DFT results

CaTi2O4 (Cmcm, #63) by GFN1-xTB (tight binding) → density of states within about 0.4 eV of the Fermi level 1.324 states/eV per atom
LaRu3Ni2 (P6/mmm) by r2SCAN → energy of formation -0.05 eV/atom